Calculated properties

A Ga atom (bonded to 5 O; 3.29 Å from the defect) at an O vacancy holding two H (charge 0; as two H on metals; the missing O was bonded to 3 Ga; nearest metals Ga at 1.9 Å, Ga at 1.9 Å, Ga at 2.1 Å, Ga at 3.1 Å and Ga at 3.6 Å) in amorphous In-Ga oxide (In:Ga = 1:5) was studied in HSE06 on r2SCAN geometries (remark: such values missed their lab check; a learned potential made the glass), where its ⁷¹Ga quadrupole coupling C_Q (eQV_zz/h) equals 12.3 MHz.

Within harmonic transition-state theory on rev-vdW-DF2, SiH3N(CH3)2* → SiH2N(CH3)2* + H* on Ni/Si-terminated NiSi(111) with 8.6 preadsorbed CO per nm² (1.16 nm² surface supercell) (remark: this method missed its lab check on clean surfaces' barriers; the surface itself rearranges; the barrier may be too high, as the path starts above the reactants' lowest state; the layer rearranges into a higher form than its reference, and a lower one may exist; may be too fast, as any rise to the separated fragments isn't counted) is found to have a log10 of the forward rate constant in s⁻¹ at 200 °C of 2.7, a log10 of the forward rate constant in s⁻¹ at 300 °C of 4.2 and a log10 of the forward rate constant in s⁻¹ at 400 °C of 5.3.

Within r2SCAN+rVV10, the etch step (*Si)SiH3 + *Ge-H → *Si-*Ge + SiH4(g) (SiH4 leaving, with a neighbour's H; once the site has reacted with 2 H2) on H/Si0.5Ge0.5(100)-(2×1) at a coverage of one H on each dimer atom (starting coordination of the Si site: 3 H at 1.48, 1.49, 1.49 Å + 1 Si at 2.35 Å, scissile bond 2.35 Å, A_cell = 1.22 nm²) (remark: may include the relief of strain in an etched pit; one random arrangement of the alloy) is found to have a change in outward dipole moment per cell after the reaction step and removal of any gaseous product, relative to the surface before the step of 0.02 e Å.

Within RPBE on rescaled r2SCAN geometries, the Ti-F complex formed by replacing two Cu atoms with one Ti and one F in Cu in Fm-3m (periodic simulation cell of 108 sites) (remark: the same calculation in r2SCAN missed its lab check on indium's pairs in Cu and Ag) is found to have a binding energy of the lowest-energy configuration found (positive = attractive) of 0.793 eV.

Within r2SCAN+rVV10, a gain peak (mostly the O-H stretch of weakly hydrogen-bonded OH bonded to three La; the 3rd highest in wavenumber of 3 such) in the infrared difference spectrum (after less before, reacting groups only, field normal to the surface, 20 cm-1 line width) of the step O-H* + HfCl4 → O-HfCl3* + HCl on hydroxylated hexagonal La2O3(0001) at a coverage of 10.0 OH per nm² (1.2 nm² supercell) (remark: such values missed their lab check in r2SCAN+rVV10; one of several forms of this termination; the product may have lower forms) is found to have a harmonic wavenumber of 3679 cm⁻¹.

the aqueous cleavage of the Si-Si bond of SiF2-Si on an edge of a ten-atom cage cut from silicon and capped with H, as on a (100) face (a cluster model of silicon) by F⁻ with NH4⁺ (3 further explicit waters, etchant at 1 mol/L, its parts already together, associative path) was studied in ωB97M-V/C-PCM//B3LYP-D4 (remark: this method missed its lab check; no saddle was found, so a constrained structure stands in for it; in ωB97M-V/SMD it lies below a neighboring minimum, so is no barrier from that side), where its ΔG_TS2 (Si-Si breaking, T = 25 °C, relative to the free reactants) equals 30.6 kJ mol⁻¹.

Within r2SCAN+rVV10, the etch step *Al + *OH + HI(g) → *Al-I + H2O(g) (HI turning OH into H2O) on hydroxylated α-Al2O3(1-102), with 4.1 terminal OH and 4.1 bridging OH per nm² (1.22 nm² cell) is found to have an E_HOMO (slab, before reaction, vs. vacuum) of -6.53 eV, a vacuum-aligned LUMO level of the starting slab of -1.34 eV, a vacuum-aligned highest occupied level of the product slab, free of gaseous products of -6.17 eV and a vacuum-aligned lowest unoccupied level of the product slab, free of gaseous products of -2.01 eV.

A Sc–Sc defect pair (Sc_Hf–Sc_Hf) in m-HfO2 (charge -1, spin 1/2, about C1 symmetry, nucleus: Sc with 7 O at 2.06 to 2.26 Å, part of the defect, 2.14 Å from the atom with the most spin) was studied in DD-PBE0 on HSE06 geometries (remark: transition-metal guests' couplings missed their lab check; this charge is never the stable one), where its ⁴⁵Sc isotropic hfc constant equals -13.8 MHz and its b(⁴⁵Sc) (where A∥ = a + 2b) equals 0.41 MHz.

Within harmonic transition-state theory on RPBE//rev-vdW-DF2, the reaction MoOF4* → MoF4* + O* on Mo(110) precovered with 3.6 C2H5 per nm² (1.12 nm² cell) (remark: may be too fast, as any rise to the separated fragments isn't counted) is found to have a log10 of the reactive sticking coefficient at 300 °C, neglecting site blocking by the layer of 0.0.

the third transition state in the aqueous cleavage of the Ge-Ge bond of GeH(OH)2-GeH3 (a cluster model of germanium) by water (helped by NH3) (3 further explicit waters, etchant at 1 mol/L, associative path; at this point: H transfer) was studied in ωB97M-V/SMD//B3LYP-D4, where its intrinsic atomic orbital (IAO) charge on the Ge center equals 1.46 e and its leaving-germanium IAO charge equals -0.10 e.

Zn-site Rh (Rh_Zn) in zincite (ZnO) (charge 0, spin 3/2, about C3v symmetry, nucleus: Rh with 4 O at 2.11 to 2.14 Å, part of the defect and with the most spin) was studied in HSE06, where its Voronoi atomic spin population ρ equals 2.350 electrons, its integrated s spin density inside the atomic PAW sphere equals 0.003 electrons, its l = 1 component of the spin population in the atom's PAW sphere equals 0.035 electrons, its d-projected spin magnetization within the atom's PAW sphere equals 2.152 electrons and its atomic f spin population ρf (PAW sphere) equals 0.001 electrons.

Within LAK, N-for-O substitution in a monoclinic HfO2(010) stack with TiN(001) electrodes on both sides and 3.7 extra O per nm² (within the monoclinic HfO2 layer, d = 4.3 Å from the electrode's outermost plane, interface 1, 3 Hf neighbours, 9.4×10¹³ cm^-2) (remark: one site in one model; only its sign was checked against measurements) is found to have a Δφbn (positive if EWF rises) of 0.16 eV.

Within ωB97M-V//ωB97X-D3(BJ), the gas-phase abstraction Sn(CH3)4 + CF3 → Sn(CH2)(CH3)3 + CHF3 is found to have an Eckart-barrier tunneling enhancement factor at the highest saddle point at 100 °C of 8.7, an Eckart-barrier tunneling enhancement factor at the highest saddle point at 200 °C of 3.8, an Eckart-barrier tunneling enhancement factor at the highest saddle point at 300 °C of 2.5 and an Eckart-barrier tunneling enhancement factor at the highest saddle point at 400 °C of 1.9.

Within optB88-vdW//rev-vdW-DF2, the reaction Co(iPr-amd)* + H* → Co* + HiPr-amd* on Co/Si-terminated CoSi2(110) (HiPr-amd: N,N'-diisopropylacetamidine, iPr-amd: N,N'-diisopropylacetamidinate) (remark: this method puts whole depositions too far uphill) is found to have a ΔE_rxn (species adsorbed separately) of -0.26 eV.

Within r2SCAN+rVV10, the band of the scissor of NH2 bonded to Hf and Si (one mode per cell) at the reacting site after the step N-Hf(NH2)(NMe2)2* + NH3 → N-Hf(NH2)2(NMe2)* + HNMe2 (earlier: Hf(NMe2)4 binds at N-H and loses NMe2 as HNMe2, then NH3 replaces the grafted group's NMe2 with NH2, releasing HNMe2) on β-phase Si3N4 (0001) surface with areal densities of 6.0 NH2/nm² and 6.0 NH/nm² (1.5 nm² supercell) (remark: such values missed their lab check in r2SCAN+rVV10; the product may have lower forms) is found to have a harmonic wavenumber of 1568 cm⁻¹ and a harmonic frequency ω of the deuterated analog (D for H) of 1163 cm⁻¹.

A Mg–C defect pair (Mg_Al–C_N) in wurtzite AlN (charge 0, spin 1, about Cs symmetry, nucleus: N with 4 Al at 1.87 to 1.92 Å, 3.11 Å from the atom with the most spin, mean of 2 alike) was studied in HSE06 (remark: the ground state is unsure), where its isotropic hyperfine parameter A_iso of ¹⁴N equals 2.02 MHz, its nitrogen-14 anisotropic hyperfine parameter (A∥ − a)/2 equals 1.82 MHz, its ¹⁴N nuclear quadrupole coupling constant equals 0.44 MHz, its quadrupolar asymmetry parameter ηQ equals 0.75, its Voronoi atomic spin population ρ equals 0.061 electrons and its integrated s spin density inside the atomic PAW sphere equals 0.002 electrons.